DFT results

KSnFBr2 [P21/m], two-dimensional crystal, 1-layer slab | HSE06+D3 | cleavage energy 0.17 J/m^2
Mg2Zn3SSe4 [Imm2] | HSE06 | mean atomic volume 23.7 Å³/atom
SrCaRu4Ga10 [C2/m] | r2SCAN+D3(BJ)-ATM | N(E) within ~0.4 eV of EF 0.465 states/eV per atom
Fe3PtNi4 [Pmmm], neutral Ni on the Fe site (site 3 of 3), calculated in a cell of 32 atoms | PBEsol | average outward breathing displacement of the defect's nearest neighbours -0.008 Å | max. displacement of host atoms 0.023 Å
VAu7Cu8 [C2/m], pair in the far arrangement | r²SCAN | N(E) within ~0.4 eV of EF 0.376 states/eV per atom | DOS spin polarization near EF 15.31 % | net magnetic moment of the simulation cell (spin only) 5.39 Bohr magnetons | largest local magnetic moment (spin contribution) 2.353 Bohr magnetons
HfAuAg [I4mm], neutral vacant Ag site, 27-atom supercell, elemental reference states | r2SCAN+rVV10 | formation energy 1.01 eV
MgAu6Ag [P-6m2], Cd substituting for Au (site 2 of 2), 1 in 18 | r²SCAN (remark: doubtful) | N(E) within ~0.4 eV of EF 0.308 states/eV per atom
La2CrAl3 [P63/mmc], (10-10) surface, 9.9 Å film | PBEsol | net magnetization 0.47 Bohr magnetons per atom
CaCu2In [Pmma] | PBEsol | bulk elastic modulus 67 GPa
TiNb2Mo3 [Cmm2] | PET-MAD-S 1.6 (machine-learned potential) | mean atomic volume 16.7 Å³/atom
InSnAu4Sb2Bi4 [Pm] | HSE06 | mean atomic volume 27.2 Å³/atom
Sc4Te3Se [Pm-3m] | r²SCAN | N(E) within ~0.4 eV of EF 0.777 states/eV per atom
InAl4P2As3 [Imm2] | PBEsol+D3(BJ) | harmonic mean of the directional hole effective masses 0.263 m₀
MgHg2S3 (010) surface [Imm2], film thickness 18.4 Å | HSE06 | calculated bandgap energy 1.82 eV
Ca2MgRh4As3 [P-4m2], Si at the As position (4-fold site), 1/12 substitution | HSE06 | N(E) within ~0.4 eV of EF 0.290 states/eV per atom
GaAl3Sb4 [Amm2], As substituting for Sb (next to 4 Al), 1 in 16 | GAM | calculated largest gap near EF 0.737 eV | calculated energy gap between occupied and unoccupied states 0.737 eV
Ba2AuN2 [P-1] | r²SCAN | unit-cell edge length a 4.346 Å | b lattice parameter 7.356 Å | unit-cell edge length c 8.211 Å
PdNi5 (11-20) surface [P-6m2], film thickness 5.1 Å | PBEsol | surface formation energy 2.32 J/m^2
Co5PdNi6 (010) surface [Cmmm], film thickness 10.4 Å | r²SCAN | WF 4.64 eV
MgHfPd2 [P63/mmc], Au substituting for Pd, 1 in 16 | PBEsol | N(E) within ~0.4 eV of EF 0.592 states/eV per atom
CaAu5GaGe [Imm2] | SevenNet-0 (machine-learned potential) (remark: doubtful: the cell and its end members may not have kept one structure) | CaAu5Ga2–CaAu5Ge2 mixing energy (Immm endmembers as reference) -1.093 meV per atom
CrN (chromium(III) nitride) [I4/mmm], Cd at the Cr position, 1/16 substitution | r2SCAN+rVV10 | N(E) within ~0.4 eV of EF 0.372 states/eV per atom | DOS spin polarization near EF -9.63 % | net magnetic moment of the simulation cell (spin only) 3.458 Bohr magnetons | largest local magnetic moment (spin contribution) 2.450 Bohr magnetons
Hf2ZrAl [P4/mmm], neutral Hf on the Zr site, calculated in a cell of 32 atoms | vdW-DF-cx | N(E) within ~0.4 eV of EF 0.802 states/eV per atom
NiRu7Si12 [C222] | r²SCAN | mean atomic volume 13.6 Å³/atom
Ta6Nb6Pd3Pt [R3] | MACE-MPA-0 (machine-learned potential) | mean atomic volume 17.3 Å³/atom
RbNiBr3 (rubidium nickel tribromide) [P63/mmc], (11-20) slab, film thickness 7.2 Å | r²SCAN (remark: not the ground state) | EA 4.12 eV
NiSn4 [P4/nbm], Al at the Sn position, doped with 12.5% aluminum | PBEsol+DMFT | maximum dynamically screened moment of a d shell in the paramagnetic state 0.048 Bohr magnetons | largest instantaneous d-shell magnetic moment 0.959 Bohr magnetons
Hf5TiN6 [P-6m2], Bi at the Hf position (site 3 of 3), 1/20 substitution | HSE06 | substitutional energy 7.46 eV
InAl3P3Sb [R3m] | PBEsol | lowest ω_opt(Γ) (< 0 if imaginary) 44.79 1/cm
Fe11Si5 [Pm-3m], Au at the Si position (site 2 of 3), 1/10 substitution | r²SCAN (remark: doubtful: the cells may be in different spin or electronic states, so their differences needn't come from the stated change) | unit-cell edge length a 5.656 Å | average distance from the impurity site to the 8 nearest atoms 2.581 Å | ΔV/V (per-atom volumes) 6.606 %
Ti2TaNbO8 [Immm], (010) surface, 9.9 Å film | PBEsol (remark: doubtful) | surface formation energy 1.03 J/m^2
Ag4Al3 [I4mm] | HSEsol | N(E) within ~0.4 eV of EF 0.286 states/eV per atom